{"formula": "Mg2LaNi", "sg": "#63", "case": "(0 0 1) slab, 4.1 Å thick layer", "xc": "MACE-MPA-0 (machine-learned potential)", "surface energy σ [J/m²]": 1.0}